Q: What does Tersoff (force field) give for alpha-quartz silicon(IV) oxide (+2.4% biaxial (0001) strain at constant perpendicular cell length)?
A: The energy relative to the unstrained structure is 8.003 meV per atom and the average of the two in-plane principal stresses (tension taken as positive) is 3.838 GPa.

Q: What does PBE+U give for Mn2Pb2SnO8 (space group C2)?
A: The a is 9.322 Å, the unit-cell parameter b is 6.452 Å, the length of lattice vector c is 7.563 Å and the β angle of the conventional unit cell is 108.3 °.

Q: What does DFT (PBEsol) give for MnVNP (space group Cc) (under biaxial strain of -1.6% in the (001) plane)?
A: The a is 6.397 Å, the unit-cell parameter b is 9.955 Å, the length of lattice vector c is 5.331 Å, the calculated density is 5.904 g/cm3, the mean nearest-neighbour (NN) spacing is 1.987 Å and the shortest bond length from V to its first coordination sphere is 1.983 Å.

Q: What does DFT (PBE) give for Sr2Co5Cd5 (space group P-6m2) (at the lattice parameters of Sr2Pt5Cd5)?
A: The net magnetization is 0.62 Bohr magnetons per atom.